MoWTe4 (P21/m, No. 11), O_i^{0} center, 24-atom host supercell / rVV10 / density of states within about 0.4 eV of the Fermi level: 0.414 states/eV per atom
TaFeBa2O6 (P4/mmm, No. 123) / AM05 (remark: doubtful: the average over energy may be far from the value at the Fermi level itself, and can even change the other way) / density of states within about 0.4 eV of the Fermi level: 0.186 states/eV per atom / spin polarisation near the Fermi level: -47.42 %
NbC (P63/mmc, No. 194) / AM05 / density of states within about 0.4 eV of the Fermi level: 0.493 states/eV per atom
rock salt ScAs (Fm-3m, No. 225), V_Sc^{0} center, 32-atom host supercell / DFT-r2SCAN / density of states within about 0.4 eV of the Fermi level: 0.218 states/eV per atom
VNbAs2Cl2 (P2/m), Ta substituting for Nb, 1 in 4 / DFT-PBEsol / density of states within about 0.4 eV of the Fermi level: 0.433 states/eV per atom / net spin moment of the cell: 0.000 μB
NbTaSe8 (P422, No. 89) / DFT-PBEsol / density of states within about 0.4 eV of the Fermi level: 0.274 states/eV per atom
NbW2CN2 (P-6m2), O substituting for N, 1 in 8 / DFT-PBEsol / density of states within about 0.4 eV of the Fermi level: 0.352 states/eV per atom
lautite (CuAsS), Ar_i^{0} center, 24-atom host supercell / rVV10 / density of states within about 0.4 eV of the Fermi level: 0.146 states/eV per atom
Ir3WO8 (Immm, No. 71), Ta_Ir center (site 1 of 2), on 1 of 6 sublattice sites / BLYP / density of states within about 0.4 eV of the Fermi level: 0.399 states/eV per atom
Al2Li3 (R-3m, No. 166), Pb_Al center, on 1 of 14 sublattice sites / DFT-PBEsol / density of states within about 0.4 eV of the Fermi level: 0.186 states/eV per atom
Ni7Pt5Fe4 (P-4m2, No. 115) / DFT-r2SCAN / density of states within about 0.4 eV of the Fermi level: 0.589 states/eV per atom / spin polarisation near the Fermi level: -55.94 % / largest spin moment on one atom: 3.362 μB
PdCo3GeSi3 (R3, No. 146), Pb_Ge center, on 1 of 4 sublattice sites / AM05 / density of states within about 0.4 eV of the Fermi level: 0.382 states/eV per atom
B1 HfN, O_N center, on 1 of 16 sublattice sites / DFT-PBEsol / density of states within about 0.4 eV of the Fermi level: 0.289 states/eV per atom
Ag (Fm-3m), neutral Ag interstitial, 27-atom cell / DFT-PBEsol (remark: doubtful) / density of states within about 0.4 eV of the Fermi level: 0.290 states/eV per atom
(11-20)-oriented PtAs surface (P63/mmc, No. 194), 5.8 Å thick / DFT-PBEsol (remark: doubtful) / density of states within about 0.4 eV of the Fermi level: 0.543 states/eV per atom
B2 RuAl (Pm-3m, No. 221), Sc_Al center, 12.5% Sc substitution / DFT-PBE (remark: doubtful) / density of states within about 0.4 eV of the Fermi level: 0.751 states/eV per atom
GaScSb2 (R-3m, No. 166), Zn_Ga center, 25% Zn substitution / revTPSS / density of states within about 0.4 eV of the Fermi level: 0.633 states/eV per atom
Si5Ge3Sn2 (R3m) / optB88-vdW / density of states within about 0.4 eV of the Fermi level: 0.050 states/eV per atom
HfZrAl6 (I4mm) / SCAN / density of states within about 0.4 eV of the Fermi level: 0.261 states/eV per atom
GeSiCSn (Cm) / DFT-PBE / density of states within about 0.4 eV of the Fermi level: 0.141 states/eV per atom
cubic Heusler Mn3Ge (Fm-3m) / PW91 (remark: doubtful) / density of states within about 0.4 eV of the Fermi level: 0.741 states/eV per atom / spin polarisation near the Fermi level: 78.33 % / largest spin moment on one atom: 2.508 μB [experiment: Mn3Ge (hexagonal, P63/mmc): ordered moment = 2 μB (for Mn, neutron diffraction)]
W3NbS5Te3 (Cm, No. 8) / DFT (LDA) (remark: doubtful) / density of states within about 0.4 eV of the Fermi level: 0.254 states/eV per atom
TiNbCN (R3m) / DFT-PBE / density of states within about 0.4 eV of the Fermi level: 0.337 states/eV per atom
TiNbSi4 (Pmma) / DFT-r2SCAN / density of states within about 0.4 eV of the Fermi level: 0.319 states/eV per atom
Ti2HfN3 (P-3m1, No. 164), B_i^{0} center, 24-atom host supercell / DFT (LDA) / density of states within about 0.4 eV of the Fermi level: 0.375 states/eV per atom
hP12-WB2 (P63/mmc), Al substituting for B (site 3 of 3), 3.12% Al / DFT-PBEsol / density of states within about 0.4 eV of the Fermi level: 0.281 states/eV per atom
Al3NiPt (Cm, No. 8), at a (11-20) biaxial strain of -0.5% / DFT-r2SCAN / density of states within about 0.4 eV of the Fermi level: 0.218 states/eV per atom
MoW3GeSi7 (Pm, No. 6), V_Si^{0} center (site 2 of 7), 24-atom host supercell / rev-vdW-DF2 / density of states within about 0.4 eV of the Fermi level: 0.368 states/eV per atom
CuZr2Se4 (I41/amd, No. 141), V_Cu^{0} center, 28-atom host supercell / DFT-PBEsol / density of states within about 0.4 eV of the Fermi level: 0.340 states/eV per atom
SnGe3 (P63mc, No. 186), Ga_Ge center (next to 3 Ge and 1 Sn), 16.7% Ga substitution / WC / density of states within about 0.4 eV of the Fermi level: 0.285 states/eV per atom
pyrite-type OsSe2 / PW91 (remark: doubtful) / density of states within about 0.4 eV of the Fermi level: 0.082 states/eV per atom
LiInO (Cmmm, No. 65), V_In^{0} center, -0.8% biaxial epitaxial strain on (110) (ordered-phase indexing), 24-atom simulation cell / DFT (LDA) / density of states within about 0.4 eV of the Fermi level: 0.128 states/eV per atom